Compound	Symmetry	System	expt.	Method	Theoretical lowest direct bandgap [eV]
tetragonal La4InSbS9	P4_12_12	on the r2SCAN structure	optical gap 2.07 eV	PBE0	3.90